{"formula": "orthorhombic InScZnO4", "sg": "Imma", "xc": "r2SCAN shifted to the HSE06 gap", "refractive index at 589 nm (along a)": 2.00, "refractive index at 589 nm (along b)": 2.00, "refractive index at 589 nm (along c)": 1.99}
{"formula": "tetragonal Ir2CaP", "sg": "I4_1/amd", "xc": "r2SCAN", "elastic constant (C11) [GPa]": 257, "elastic constant (C12) [GPa]": 126, "elastic constant (C13) [GPa]": 116, "elastic constant (C33) [GPa]": 352, "elastic constant (C44) [GPa]": 67.0, "elastic constant (C66) [GPa]": 112}
{"formula": "Zn2SnGeN4", "sg": "I-4", "xc": "r2SCAN", "shear modulus [GPa]": 83.4, "Young's modulus [GPa]": 215, "Poisson ratio": 0.29, "density [g/cm³]": 6.35, "hydrostatic bulk modulus [GPa]": 168, "universal anisotropy index": 1.1}
{"formula": "Li4Ra3P4", "sg": "Immm", "xc": "r2SCAN", "mean Bader charge (Li) [e]": 0.87, "mean Bader charge (Ra) [e]": 1.29, "mean Bader charge (P) [e]": -1.84}
{"formula": "triclinic MoLuO4Cl", "sg": "P-1", "xc": "r2SCAN", "r2SCAN gap without the coupling [eV]": 3.23}
{"formula": "tetragonal GaRhSc2", "sg": "P4/mmm", "xc": "r2SCAN", "resistivity times mean free path along worst axis [×10⁻¹⁶ Ω m²]": 12.9}
{"formula": "tetragonal CuRb3F5", "sg": "P4/mbm", "xc": "r2SCAN", "nearest neighbours (Cu–F) [Å]": 1.86, "nearest neighbours (Rb–F) [Å]": 2.71}
{"formula": "orthorhombic BiSbO4", "sg": "Cmcm", "xc": "r2SCAN", "hole mass (along a) [m_e]": 0.70, "hole mass (along c) [m_e]": 3.9, "hole mass (along b) [m_e]": 6.6}
{"formula": "Co8Ga", "sg": "I4/mmm", "xc": "r2SCAN", "bulk modulus [GPa]": 198}
{"formula": "rhombohedral Ag4SrAs2", "sg": "R-3m", "xc": "r2SCAN", "mean Bader basin volume (Sr) [Å³]": 19.2, "mean Bader basin volume (Ag) [Å³]": 18.9, "mean Bader basin volume (As) [Å³]": 26.0}
{"formula": "CaCoRuP2", "sg": "I-4m2", "xc": "r2SCAN", "resistivity times mean free path along worst axis [×10⁻¹⁶ Ω m²]": 16.0}
{"formula": "triclinic Mg3V4P6O24", "sg": "P-1", "xc": "r2SCAN+U", "elastic constant (C44) [GPa]": 82.1, "elastic constant (C55) [GPa]": 59.9, "elastic constant (C66) [GPa]": 58.8, "elastic constant (C14) [GPa]": -4.3, "elastic constant (C15) [GPa]": -15.9, "elastic constant (C16) [GPa]": 0.3}
{"formula": "tetragonal InAu6Cu", "sg": "P4/mmm", "xc": "r2SCAN", "theoretical band gap [eV]": 0.00}
{"formula": "monoclinic Au3O8C2", "sg": "P2_1/c", "xc": "r2SCAN", "bulk over shear modulus": 2.78, "longitudinal sound speed [km/s]": 3.38, "transverse sound speed [km/s]": 1.67, "mean sound speed [km/s]": 1.87, "Debye temperature [K]": 233, "minimum lattice thermal conductivity [W/(m K)]": 0.65}
{"formula": "cubic Cr3B7O13F", "sg": "F-43c", "xc": "r2SCAN+U", "theoretical least direct gap [eV]": 2.90}
{"formula": "monoclinic IrRhSc4", "sg": "C2/c", "xc": "r2SCAN", "resistivity times mean free path along worst axis [×10⁻¹⁶ Ω m²]": 32.5, "spin polarisation of current [%]": 6}
{"formula": "Ba2Pd2Pt", "sg": "Immm", "xc": "r2SCAN", "formation energy [eV per atom]": -0.68}
{"formula": "LaNi4ZnGa2", "sg": "R-3m", "xc": "r2SCAN", "volume [Å³ per atom]": 14.9}
{"formula": "orthorhombic SnAuSc4N", "sg": "Cmcm", "xc": "r2SCAN", "states at the Fermi level [per eV per atom]": 0.55}
{"formula": "RbCuPdF5", "sg": "Pnma", "xc": "r2SCAN", "bulk over shear modulus": 2.08, "longitudinal sound speed [km/s]": 3.56, "transverse sound speed [km/s]": 1.93, "mean sound speed [km/s]": 2.15, "Debye temperature [K]": 259, "minimum lattice thermal conductivity [W/(m K)]": 0.68}
{"formula": "CsCrGeTe3", "sg": "P21/m", "xc": "r2SCAN+rVV10", "electron density of states mass [m_e]": 1.1, "effective density of conduction states at 300 K [per cm³]": 3e+19, "distance to the next conduction band of its spin [eV]": 0.13, "distance to the conduction bottom of the other spin [eV]": 0.32, "hole mass [m_e]": 0.72, "hole density of states mass [m_e]": 1.9}
{"formula": "tetragonal OsLi6N4", "sg": "P4_2/nmc", "xc": "r2SCAN", "electron mass (in the ab plane) [m_e]": 2.7, "electron mass (along c) [m_e]": 27}
{"formula": "cubic TiZrSr2O6", "sg": "Fm-3m", "xc": "r2SCAN", "electron density of states mass [m_e]": 2.3, "effective density of conduction states at 300 K [per cm³]": 9e+19, "distance to the next conduction band [eV]": 0.00, "hole mass [m_e]": 1.9, "hole density of states mass [m_e]": 5.5, "effective density of valence states at 300 K [per cm³]": 3.3e+20}
{"formula": "tetragonal AlZn4Pt5", "sg": "P4/mmm", "xc": "r2SCAN", "volume [Å³ per atom]": 14.2}